As on In's site in zinc-blende InP (F-43m) (charge +2) was studied in HSE, where its radial distance R of the 4 nearest P atoms from As equals 2.37 angstrom and its stretching force constant between arsenic and each of its 4 nearest phosphorus atoms equals 5.2 eV/Å².